First-principles data

We ran optB88-vdW on rev-vdW-DF2 geometries on an ordered monolayer of the carboxylic acid C7HF5O2 (R-COOH → RCOO* + ½ H2, R = pentafluorophenyl) on bare Ni(111) (2.75 molecules per nm², 1 per cell) (remark: not checked against measurements; noisy by about 0.05 eV) and found that its WF of the uncoated surface is 5.38 eV.